Simulation summary

With PBEsol on HSE06 geometries, we obtain for O on N's site next to Ti on Al's site in wurtzite AlN in P63mc (charge 0, spin 1, about Cs symmetry, nucleus: Al with 4 N at 1.85 to 1.90 Å, 3.19 Å from the atom with the most spin) a ²⁷Al nuclear quadrupole coupling constant (NQCC) of -3.68 MHz and a net spin within the atom's Voronoi cell of 0.020 electrons.
With r2SCAN on HSE06 geometries, we obtain for a Mg–N defect pair (Mg_Al–N_O) in α-Al2O3 (charge +1, spin 1/2, about C1 symmetry, nucleus: Al with 6 O at 1.83 to 1.98 Å, 2.84 Å from the atom with the most spin) a ²⁷Al nuclear quadrupole coupling constant (NQCC) of 4.65 MHz and a net spin within the atom's Voronoi cell of 0.009 electrons.